Simulation summary

IrPd5Se12 (C2/m, no. 12) was studied in r2SCAN+rVV10, where its field gradient Vzz (Ir) equals 11.9 ×10²¹ V/m², its field gradient's asymmetry (Ir) equals 0.01, its quadrupole coupling size (Ir) equals 235 MHz and its highest NQR line (Ir) equals 118 MHz.
Within r2SCAN+rVV10, In4CdP4Se (R3m, no. 160) is found to have a rms displacement at 298 K (Se, c) of 0.105 Å and a rms displacement at 298 K (Se, perpendicular to c) of 0.126 Å.
Within DFT (r2SCAN), the 197Au Mössbauer spectrum of SrAu4Ge3 (P4/mmm) is found to have a quadrupole splitting (Au) of 1.05 mm/s, a field gradient Vzz (Au) of 9.66 ×10²¹ V/m² and a field gradient's asymmetry (Au) of 0.41.
Within GW (G0W0@HSE06), TaMnCoGa (F-43m) is found to have a computed least direct gap of 0.79 eV, a quasiparticle weight at valence top of 0.75, a computed band gap with spin-orbit coupling of 0.62 eV and a computed least direct gap with spin-orbit coupling of 0.74 eV.